DFT results

formula & symmetry & system & method & remark & result \\
\hline
ferroelectric LiNbO3 & R3c & Pd on Li's site & HSE & this charge state isn't settled & nearest-neighbour Pd–O distance, charge state +1 2.18 angstrom; Pd off-site displacement, q = +1 0.11 angstrom; nearest-neighbour Pd–O distance, charge state 0 2.15 angstrom; Pd off-site displacement, q = 0 0.08 angstrom; nearest-neighbour Pd–O distance, charge state -1 2.17 angstrom; Pd off-site displacement, q = -1 1.02 angstrom \\
O$_4$SiZr & No. 141 & $\mathrm{Pd_{Zr}}$ center & r²SCAN & - & nearest-neighbour Pd–O distance, charge state -3 2.22 angstrom; Pd off-site displacement, q = -3 0.01 angstrom \\